Calculations on CaLaFe4Ge4 (P4/mmm) with PBEsol yield a ΔE<sub>f</sub> of -0.43 eV per atom.
With PET-OMat-S (machine-learned potential), we obtain for Bi<sub>8</sub>O<sub>8</sub>Te<sub>3</sub>S (P4/mmm, no. 123) (sheared by +4.5% between the [110] and [001] axes) an E<sub>strained</sub> − E<sub>unstrained</sub> of 0.650 meV per atom and a shear stress σ<sub>s</sub> of 0.409 GPa.